crystal, space group, case, method, remark, result
Nb8NiPt3, "I4mm, tetragonal", -, HISS, -, mean atomic volume 17 A^3/atom
Ca2MnO4 (dicalcium manganate), "Cmce, orthorhombic", "V_Mn^{×}, 28 atoms/cell", DFT-r2SCAN, not the ground state, total spin magnetic moment of the cell 9.001 μB; max. atomic spin moment ms 2.699 μB
BaB2PbO6, "R-3, rhombohedral", "S_O, on 1 of 24 sublattice sites", DFT-HSE06, -, calculated widest gap in the density of states around EF 3.113 eV; calculated E_LUMO − E_HOMO 3.113 eV
NaIn2I3, Immm, "(001) surface, 14.3 Å film", DFT-PBEsol, -, E_vac − E_CBM 3.2 eV
MoCr, Cmmm, -, DFT (LDA), -, electronic density of states near the Fermi level (within about 0.2 eV) 0.778 states/eV per atom; ⟨vF⟩ 5.551 10⁵ m/s
ordered Ga0.125Al0.875Sb, "Pmm2, orthorhombic", -, DFT-r2SCAN, -, mean atomic volume 29 A^3/atom
Mg14InSn, P4/mmm, "neutral Mg interstitial, 32-atom cell, from the pure elements", DFT-r2SCAN, -, formation enthalpy 2.1 eV
Hf2ZrIrN, "Cmcm, orthorhombic", -, GAM, -, electronic density of states near the Fermi level (within about 0.2 eV) 0.512 states/eV per atom
ordered Ge2.5Si1.5C, "Imm2, orthorhombic", -, PET-OMAD-S (machine-learned potential), -, shear modulus (VRH average) 56.50 GPa; Hill Young's modulus EH 143.6 GPa; VRH Poisson's ratio 0.271; empirically predicted hardness HV 8.531 GPa; polycrystalline longitudinal sound velocity 6.230 km s⁻¹; transverse sound velocity vt of the polycrystalline aggregate 3.495 km s⁻¹
La2Rh4AuAs3, "P-4m2, tetragonal", -, MS-B86bl, "doubtful: the average over energy may be far from the value at the Fermi level itself, and can even change the other way", electronic density of states near the Fermi level (within about 0.4 eV) 0.575 states/eV per atom
L12 Pt3Ag, "Pm-3m, cubic", "Pd_Pt, on 1 of 24 sublattice sites", BEEF-vdW, doubtful: it includes the strain energy of another functional's geometry, energy of substitution -0.1 eV
TaNbMoP3, "Cm, monoclinic", "(010)-oriented surface, t_film = 8.2 Å", DFT-r2SCAN, -, calculated energy band gap 0.0 eV
NbAu2, "P6/mmm, hexagonal", "(10-10)-oriented surface, t_film = 16.0 Å", r2SCAN+SOC, -, E_vac − EF 5.3 eV
In3PSb2, P-3m1, "neutral In interstitial, 24-atom cell, from the pure elements", DFT-PBEsol, -, formation enthalpy 1.1 eV
Sr2ZnGeN, "P21/m, monoclinic", "(010)-oriented surface, t_film = 3.8 Å", r2SCAN+D3(BJ)-ATM, -, E_surf 0.8 J/m^2
Nb2W3Mo4, "P-3m1, trigonal", "(11-20)-oriented surface, t_film = 4.5 Å", DFT-HSE06, -, calculated energy band gap 0.0 eV